When the reaction [C2H3O2]* + Zr(NMe2)4 → NMe2* + [C2H3O2]Zr(NMe2)3* (Zr(NMe2)4 = tetrakis(dimethylamido)zirconium) at a full inhibitor layer of acetic acid (bound by AcOH → C2H3O2* + ½ H2; 7.4 per nm²), less one molecule per cell, on clean (110) surface of tungsten (1.48 nm² cell, gas at 10 Pa) is calculated with transition-state theory on r²SCAN+rVV10 (remark: not checked against measurements; from a constrained structure, not a true saddle; the final products' energy is unknown; with estimated vibrations), the base-10 logarithm of the per-site net rate in s⁻¹ at 150 °C, assuming no competing reactions is -57.8, the base-10 logarithm of the per-site net rate in s⁻¹ at 250 °C, assuming no competing reactions is -48.1 and the base-10 logarithm of the per-site net rate in s⁻¹ at 350 °C, assuming no competing reactions is -41.5. When the reaction Ru(dmbd)(CO)3 → RuC9H10O3(NH2)* (in which the surface's Si-N bond parts, with what it took from the surface in brackets; Ru(dmbd)(CO)3 = tricarbonyl(2,3-dimethylbutadiene)ruthenium) on amorphous Si3N4 with 4.3 NH2 and 4.3 NH per nm² (1.16 nm² cell, gas at 10 Pa) is calculated with transition-state theory on ωB97M-V//r²SCAN+rVV10 (remark: r2SCAN+rVV10 missed its lab check on sticking probabilities; its edge-sharing tetrahedra may be unusually reactive; one patch of a glass that a learned potential made; the product can fall back, so it assumes a further step that takes 1 s; the slab has a lower form; with estimated vibrations), the base-10 logarithm of the per-site net rate in s⁻¹ at 150 °C, assuming no competing reactions is -17.0, the base-10 logarithm of the per-site net rate in s⁻¹ at 250 °C, assuming no competing reactions is -14.3, the base-10 logarithm of the per-site net rate in s⁻¹ at 350 °C, assuming no competing reactions is -12.8 and the base-10 logarithm of the per-site net rate in s⁻¹ at 450 °C, assuming no competing reactions is -12.9. We ran transition-state theory on rev-vdW-DF2//r²SCAN+rVV10 on the reaction MoO2Cl2 → MoOCl2* + O* at a full inhibitor layer of methanethiol (bound by MeSH → CH3S* + ½ H2; 7.8 per nm²), less one molecule per cell, on clean (110) surface of molybdenum (1.54 nm² cell, gas at 10 Pa) (remark: not checked against measurements; a higher saddle may lie on the way; the inhibitors move aside, over an unknown barrier; the product can fall back, so it assumes a further step that takes 1 s; with estimated vibrations) and found that its base-10 logarithm of the per-site net rate in s⁻¹ at 250 °C, assuming no competing reactions is 2.7, its base-10 logarithm of the per-site net rate in s⁻¹ at 400 °C, assuming no competing reactions is 2.1 and its base-10 logarithm of the per-site net rate in s⁻¹ at 550 °C, assuming no competing reactions is 0.1. We ran transition-state theory on r²SCAN+rVV10 on the reaction Zr(NMe2)4 → Zr(NMe2)3* + NMe2* (Zr(NMe2)4 = tetrakis(dimethylamido)zirconium) at a full inhibitor layer of bis(dimethylamino)dimethylsilane (bound by SiMe2(NMe2)2 + H* → SiC4H12N* + C2H7N; 2.3 per nm²) on hydroxylated m-ZrO2(-111), bridging OH coverage 4.5 nm⁻² (1.33 nm² cell, gas at 10 Pa) (remark: not checked against measurements; from a constrained structure, not a true saddle; the final products' energy is unknown; the reference layer relaxed to a lower form; with estimated vibrations) and found that its base-10 logarithm of the per-site net rate in s⁻¹ at 150 °C, assuming no competing reactions is -64.6, its base-10 logarithm of the per-site net rate in s⁻¹ at 250 °C, assuming no competing reactions is -53.8 and its base-10 logarithm of the per-site net rate in s⁻¹ at 350 °C, assuming no competing reactions is -46.5. We ran transition-state theory on r²SCAN+rVV10 on the reaction O-[C3H9Si]* + Ru(EtCp)2 → O-Ru(EtCp)* + [C3H9Si]EtCp (Ru(EtCp)2 = bis(ethylcyclopentadienyl)ruthenium) at a full inhibitor layer of hexamethyldisilazane (bound by SiMe3(NHSiMe3) + H* → SiC3H9* + SiC3H11N; 2.8 per nm²), less one molecule per cell, on non-crystalline SiO2 with 4.1 surface OH groups per square nanometer (1.45 nm² cell, gas at 10 Pa) (remark: not checked against measurements; a higher saddle may lie on the way; from a constrained structure, not a true saddle; one patch of a glass that a learned potential made; the separated products may be too high; the slab has a lower form; with estimated vibrations) and found that its base-10 logarithm of the per-site net rate in s⁻¹ at 150 °C, assuming no competing reactions is -40.5, its base-10 logarithm of the per-site net rate in s⁻¹ at 250 °C, assuming no competing reactions is -33.4 and its base-10 logarithm of the per-site net rate in s⁻¹ at 350 °C, assuming no competing reactions is -28.5. We ran transition-state theory on HSE06-D3(BJ)//r²SCAN+rVV10 on the reaction O-H* + PCl3 → O-PCl2* + HCl on non-crystalline HfO2 with 6.7 surface OH groups per square nanometer (1.19 nm² cell, gas at 10 Pa) (remark: r2SCAN+rVV10 missed its lab check on sticking probabilities; one patch of a glass that a learned potential made; other bonds change too; the adsorbed product is no minimum; with estimated vibrations) and found that its base-10 logarithm of the per-site net rate in s⁻¹ at 150 °C, assuming no competing reactions is 1.5, its base-10 logarithm of the per-site net rate in s⁻¹ at 250 °C, assuming no competing reactions is 1.0, its base-10 logarithm of the per-site net rate in s⁻¹ at 350 °C, assuming no competing reactions is 0.6 and its base-10 logarithm of the per-site net rate in s⁻¹ at 450 °C, assuming no competing reactions is 0.3. We ran transition-state theory on optB88-vdW//r²SCAN+rVV10 on the reaction Hf(OtBu)4 → Hf(OtBu)3* + OtBu* (Hf(OtBu)4 = tetrakis(tert-butoxo)hafnium) at a full inhibitor layer of aniline (bound by aniline → C6H6N* + ½ H2; 1.9 per nm²), less one molecule per cell, on clean (0001) surface of ruthenium (1.57 nm² cell, gas at 10 Pa) (remark: not checked against measurements; the product can fall back, so it assumes a further step that takes 1 s; with estimated vibrations) and found that its base-10 logarithm of the per-site net rate in s⁻¹ at 150 °C, assuming no competing reactions is 0.3, its base-10 logarithm of the per-site net rate in s⁻¹ at 250 °C, assuming no competing reactions is -2.3 and its base-10 logarithm of the per-site net rate in s⁻¹ at 350 °C, assuming no competing reactions is -4.7. We ran transition-state theory on r²SCAN+rVV10 on the reaction [C6H6N]* + Ru(EtCp)2 → EtCp* + [C6H6N]Ru(EtCp) (Ru(EtCp)2 = bis(ethylcyclopentadienyl)ruthenium) at a full inhibitor layer of aniline (bound by aniline + OH* → C6H6N* + H2O; 4.5 per nm²) on non-crystalline Al2O3 with 7.2 surface OH groups per square nanometer (1.11 nm² cell, gas at 10 Pa) (remark: not checked against measurements; a surface atom is drawn up, over an unknown barrier; an inhibitor lifts off the surface, over an unknown barrier; from a constrained structure, not a true saddle; one patch of a glass that a learned potential made; the final products' energy is unknown; the slab has a lower form; with estimated vibrations) and found that its base-10 logarithm of the per-site net rate in s⁻¹ at 150 °C, assuming no competing reactions is -68.2, its base-10 logarithm of the per-site net rate in s⁻¹ at 250 °C, assuming no competing reactions is -55.6 and its base-10 logarithm of the per-site net rate in s⁻¹ at 350 °C, assuming no competing reactions is -47.1. When the reaction O-H* + MoO2Cl2 → O-MoO2Cl* + HCl on Si(100)-(2×1), with one OH and one H on each dimer, and every OH on the same side of the row (1.18 nm² cell, gas at 10 Pa) is calculated with transition-state theory on HSE06-D3(BJ)//r²SCAN+rVV10 (remark: r2SCAN+rVV10 missed its lab check on sticking probabilities), the base-10 logarithm of the per-site net rate in s⁻¹ at 150 °C, assuming no competing reactions is 2.8, the base-10 logarithm of the per-site net rate in s⁻¹ at 250 °C, assuming no competing reactions is 2.0, the base-10 logarithm of the per-site net rate in s⁻¹ at 350 °C, assuming no competing reactions is 1.5 and the base-10 logarithm of the per-site net rate in s⁻¹ at 450 °C, assuming no competing reactions is 1.2. We ran transition-state theory on r²SCAN+rVV10 on the reaction Ru(chd)(CO)3 → Ru(chd)(CO)2* + CO* (Ru(chd)(CO)3 = tricarbonyl(1,3-cyclohexadiene)ruthenium) at a full inhibitor layer of acetylacetone (enol) (bound by Hacac → C5H7O2* + ½ H2; 3.4 per nm²) on pristine (100) surface of TiN (1.78 nm² cell, gas at 10 Pa) (remark: not checked against measurements; from a constrained structure, not a true saddle; its electronic state is in doubt; the final products' energy is unknown; with estimated vibrations) and found that its base-10 logarithm of the per-site net rate in s⁻¹ at 150 °C, assuming no competing reactions is -34.3, its base-10 logarithm of the per-site net rate in s⁻¹ at 250 °C, assuming no competing reactions is -28.3 and its base-10 logarithm of the per-site net rate in s⁻¹ at 350 °C, assuming no competing reactions is -24.2. We ran transition-state theory on rev-vdW-DF2//r²SCAN+rVV10 on the reaction O-H* + Si3H8 → O-SiH2(SiH3)* + SiH4 on amorphous Si2N2O slab bearing NH2 (1.7 nm⁻²), OH (3.4 nm⁻²) and NH (3.4 nm⁻²) (1.18 nm² cell, gas at 10 Pa) (remark: this method missed its lab check on sticking probabilities; its edge-sharing tetrahedra may be unusually reactive; one patch of a glass that a learned potential made; the slab has a lower form; with estimated vibrations) and found that its base-10 logarithm of the per-site net rate in s⁻¹ at 150 °C, assuming no competing reactions is -14.1, its base-10 logarithm of the per-site net rate in s⁻¹ at 250 °C, assuming no competing reactions is -11.7, its base-10 logarithm of the per-site net rate in s⁻¹ at 350 °C, assuming no competing reactions is -10.0 and its base-10 logarithm of the per-site net rate in s⁻¹ at 450 °C, assuming no competing reactions is -8.8. When the reaction Ru(EtCp)2 → Ru(EtCp)* + EtCp* (Ru(EtCp)2 = bis(ethylcyclopentadienyl)ruthenium) at a full inhibitor layer of benzenethiol (bound by PhSH → C6H5S* + ½ H2; 5.4 per nm²) on clean (111) surface of copper (1.48 nm² cell, gas at 10 Pa) is calculated with transition-state theory on rev-vdW-DF2//r²SCAN+rVV10 (remark: not checked against measurements; a surface atom is drawn up, over an unknown barrier; from a constrained structure, not a true saddle; the final products' energy is unknown; with estimated vibrations), the base-10 logarithm of the per-site net rate in s⁻¹ at 150 °C, assuming no competing reactions is -38.6, the base-10 logarithm of the per-site net rate in s⁻¹ at 250 °C, assuming no competing reactions is -31.3 and the base-10 logarithm of the per-site net rate in s⁻¹ at 350 °C, assuming no competing reactions is -26.3. We ran transition-state theory on r²SCAN+rVV10 on the reaction AlMe2(OiPr) → AlCH3* + CH3* + C3H7O* (in which further bonds part too; AlMe2(OiPr) = isopropoxodimethylaluminium) on clean (0001) surface of cobalt (0.84 nm² cell, gas at 10 Pa) (remark: this method missed its lab check on sticking probabilities; a higher saddle may lie on the way; a lower path may exist; other bonds change too; the product can fall back, so it assumes a further step that takes 1 s; with estimated vibrations) and found that its base-10 logarithm of the per-site net rate in s⁻¹ at 150 °C, assuming no competing reactions is 2.2, its base-10 logarithm of the per-site net rate in s⁻¹ at 250 °C, assuming no competing reactions is 1.6, its base-10 logarithm of the per-site net rate in s⁻¹ at 350 °C, assuming no competing reactions is 1.1 and its base-10 logarithm of the per-site net rate in s⁻¹ at 450 °C, assuming no competing reactions is -0.5. We ran transition-state theory on optB88-vdW//r²SCAN+rVV10 on the reaction Hacac → acac* + H* (by O-H scission; Hacac = acetylacetone (enol)) on clean (111) surface of platinum (1.07 nm² cell, gas at 10 Pa) (remark: r2SCAN+rVV10 missed its lab check on sticking probabilities; assumes that the H is carried off; its electronic state is in doubt) and found that its base-10 logarithm of the per-site net rate in s⁻¹ at 150 °C, assuming no competing reactions is 4.4, its base-10 logarithm of the per-site net rate in s⁻¹ at 250 °C, assuming no competing reactions is 4.3, its base-10 logarithm of the per-site net rate in s⁻¹ at 350 °C, assuming no competing reactions is 4.0 and its base-10 logarithm of the per-site net rate in s⁻¹ at 450 °C, assuming no competing reactions is 3.6.